First-principles data

r2SCAN+U gives CaNiF<sub>5</sub> (#15) a mass density of 3.37 g/cc and a formation energy ΔE<sub>cp</sub> relative to the most competing phases of -3 meV/atom.